DFT results

According to PBE0@PBE, a freestanding sheet of CdI2-type HfSe2 (3-layer-thick film) has an electron affinity χ of 4.42 eV. According to PBE, S1 Se2 Zn3 (P3m1) has a cell length a of 3.987 angstrom and a cell parameter along the c axis of 9.786 angstrom. According to LDA, pyrite PdSe2 (001) (6.3 Å slab) has a calculated VBM–CBM gap of 0.00 eV. As measured, bulk PdSe2 (Pbca) has a band gap of 0.4 eV (thermal gap). According to r2SCAN, H4 K2 Na2 S3 Se1 (Cm) has a hole effective mass mh* harmonically averaged over directions of 0.959 m₀ and a KNaH2S2–KNaH2Se2 mixing energy (Pm endmembers as reference) of -1.068 meV/atom. According to r2SCAN, a P substitutional on Se (P_{Se}) in Mg4 Se1 Te3 (P-4m2) (1 in every 4 substituted) (remark: doubtful: it includes the strain energy of another functional's geometry) has a ΔE_sub of 2.84 eV. According to PBEsol, Mg2Zn2SnGe3O12 (R3) (remark: doubtful) has a hole effective mass mh* harmonically averaged over directions of 2.622 m₀. According to PBE, Au1 Pd1 Sn8 (100) (C222) (9.9 Å slab) has a mean NN distance of 2.771 angstrom, a height difference between the highest and lowest nuclei in the film of 9.005 angstrom and a shortest interatomic distance d_min of 2.712 angstrom. At the r2SCAN level, C1 Ge2 Si1 (Pmn21) shows a density of states N(E) averaged over approximately EF ± 0.4 eV of 0.234 states/eV per atom.